DFT results

At the DFT (PBEsol) level, orthorhombic Be₄Te₃Se in Amm2 shows a theoretical smallest direct gap of 1.927 eV.
At the hybrid DFT (HSE06) level, orthorhombic Hf₄Nb₄AlIn in Cmmm shows a volume of 19.8 Å³ per atom.
According to WC, RbNaPH in P3m1 (remark: without LO-TO splitting) has a highest zone-center phonon of 2107 cm⁻¹.
At the DFT (PBEsol) level, orthorhombic Al₄GaSb₄As in Imm2 (remark: without LO-TO splitting) shows a highest zone-center phonon of 343 cm⁻¹.
At the hybrid DFT (HSE06) level, trigonal Ga₂Al₂N₃P in P3m1 shows an elastic Debye temperature of 643.2 K.
At the DFT (r2SCAN) level, monoclinic BiTe₂ in C2/m shows a volume of 36.8 Å³ per atom.
According to SevenNet-0 (machine-learned potential), trigonal In₄NPAs₂ in P3m1 ((101̄0) in-plane biaxial strain of +1.5%) has a volume of 25.4 Å³ per atom.
According to hybrid DFT (HSE06), tetragonal SrLaTi₂O₆ in I4̄2m (remark: doubtful: it includes the strain energy of another functional's geometry) has a formation energy of -3.32 eV per atom.
At the DFT (r2SCAN) level, monoclinic AgBS₂ in C2/m (in the AgBSe₂ lattice) shows a mean distance to the nearest neighbour of 2.060 Å and a mean distance from the S site to its first shell of neighbours of 1.964 Å.
At the hybrid DFT (HSE06) level, trigonal WVC₂ in P31m shows a density of states within about 0.4 eV of the Fermi level of 0.248 states/eV per atom, a shear modulus (Hill average) of 148.0 GPa, a Young's modulus (Hill average) of 383.8 GPa, an elastic constant C11 of 505.4 GPa, an elastic constant C12 of 229.8 GPa and an elastic constant C13 of 172.8 GPa.
According to WC, cubic Rb₃RhH₆ in Fm3̄m (-2.4% strain applied along the [110] axis) has an energy relative to the unstrained cell of 1.025 meV/atom and a uniaxial stress, positive in tension of -0.882 GPa.
According to M11-L, orthorhombic AcBr₂I in Cmcm (+2% strain applied along the [010] axis) has a theoretical band gap of 3.17 eV.